Compound & Symmetry & Case & Theory & Result & measured \\
\hline
BH5KN & P21/c, #14 & - & HSE06+D3 & calculated energy band gap 5.43 eV & - \\
AcOF & F-43m & - & r2SCAN+rVV10 & shear modulus 51 GPa; elastic modulus (E) 134 GPa & - \\
CoP3 (cobalt triphosphide) & Im-3, #204 & - & r²SCAN & ΔH_f -0.51 eV/atom & formation enthalpy -204.7 kJ/mol, or -0.5304 eV/atom (298 K, relative to white phosphorus) \\
monoclinic bismuth(III) oxide & - & - & r²SCAN & average voltage vs. Li down to 1.5 V 1.90 V; specific capacity for lithium down to 1.5 V 345 mAh/g; relative volume change upon reaction with lithium down to 1.5 V 73 %; theoretical Bi redox share of the capacity, assuming full reduction 100 % & - \\
KSbZn & P-6m2, #187 & (0001) slab & r²SCAN & IP 1.41 eV & - \\
Ag2GeIn2S6 & Cc, #9 & (010) slab & r²SCAN & E_surf 0.50 J m⁻² & - \\
MnO2 (manganese dioxide) & I4/m, #87 & - & the RPA on the spins' coupling (on r2SCAN+U's orbitals) & E_AFM − E_FM (RPA) -46 meV per magnetic atom; RPA superexchange coupling across one anion -11.5 meV & - \\
CaGdHg2 & Fm-3m & - & r2SCAN+rVV10 & ΔH_f -0.61 eV/atom & - \\